Calculations on the (111) surface of calcia (CaO) with the study of adsorption in HSE06 (starting from r2SCAN's structures) yield a ΔE_F* (HSE06) of -1.146 eV.
Calculations on the (110) surface of CaC2-type barium dioxide with the study of adsorption in HSE06 (starting from r2SCAN's structures) yield a ΔE_F* (HSE06) of 0.547 eV.